Calculated properties

Compound  Space group  System  Theory  Result
RhPd8  No. 139  neutral interstitial H (H_i), cell size N_atoms = 27  r2SCAN+SOC  density of states within about 0.4 eV of the Fermi energy 1.631 states/eV per atom
SrY3Zn4  No. 123  neutral Y monovacancy (V_Y) (site 3 of 3), cell size N_atoms = 32  DFT-PBEsol  density of states within about 0.4 eV of the Fermi energy 0.731 states/eV per atom
Mg2PtGaO6  No. 146  neutral O monovacancy (V_O) (site 1 of 2), cell size N_atoms = 40  DFT (r2SCAN)  density of states within about 0.4 eV of the Fermi energy 0.378 states/eV per atom
Ta2TiNb12  No. 87  -  HSE03  density of states within about 0.4 eV of the Fermi energy 1.242 states/eV per atom; E_mix (ref. TiNb4 and TaNb4, both I4/m) 0.448 meV/atom